At the DFT-PBEsol level, RbKIn2PbSn in Imm2, #44 (remark: doubtful) shows a mean density of states in a window of roughly ±0.4 eV centred on EF of 0.265 states/eV per atom.
At the r2SCAN+SOC level, Y6Mg2AlIn3 in I4mm, #107 shows a mean density of states in a window of roughly ±0.4 eV centred on EF of 0.597 states/eV per atom.
According to LDA+U, Sr2LaFe2RuO9 in P-3m1 has a mean density of states in a window of roughly ±0.4 eV centred on EF of 0.522 states/eV per atom, an electron spin polarization in an energy window around EF of 26.55 % and a maximum site-projected spin moment of 4.149 μ_B.
At the rev-vdW-DF2 level, W8Al3C in P422, #89 shows a mean density of states in a window of roughly ±0.4 eV centred on EF of 0.637 states/eV per atom.
At the SOGGA11 level, Ti6Nb2VZn3 in Cmmm, #65 (+1.2% (001) biaxial strain) shows a mean density of states in a window of roughly ±0.4 eV centred on EF of 1.390 states/eV per atom, a strain energy per atom of 1.329 meV per atom and a half-trace of the in-plane stress tensor (compression negative) of 1.313 GPa.
According to vdW-DF2, Co2Ni in P-3m1, #164 has a mean density of states in a window of roughly ±0.4 eV centred on EF of 1.278 states/eV per atom, an electron spin polarization in an energy window around EF of -67.18 % and a maximum site-projected spin moment of 1.663 μ_B.
At the vdW-DF level, Pd5Al7 in I4mm, #107 shows a mean density of states in a window of roughly ±0.4 eV centred on EF of 0.336 states/eV per atom.
According to DFT (r2SCAN), Cu2HgSnSe2Te2 in C2, #5 has a mean density of states in a window of roughly ±0.4 eV centred on EF of 0.114 states/eV per atom.
At the DFT-PBEsol level, Cd2InBi in P4/mmm shows a mean density of states in a window of roughly ±0.4 eV centred on EF of 0.457 states/eV per atom and a frequency of the highest optical mode at Γ in the computed cell of 108.8 cm^-1.
According to vdW-DF3-opt2, InB2N2P in P3m1, #156 has a mean density of states in a window of roughly ±0.4 eV centred on EF of 0.219 states/eV per atom.
At the rMS-RPBEl level, Fe2As2O7 in C2/m, #12 shows a mean density of states in a window of roughly ±0.4 eV centred on EF of 0.196 states/eV per atom, an electron spin polarization in an energy window around EF of -93.37 % and a maximum site-projected spin moment of 3.671 μ_B.
At the HISS level, Nb2Pd3Pt3 in C222 shows a mean density of states in a window of roughly ±0.4 eV centred on EF of 0.335 states/eV per atom and an excess enthalpy over a mechanical mixture of I4/mmm NbPd3 and I4/mmm NbPt3 of -8.904 meV per atom.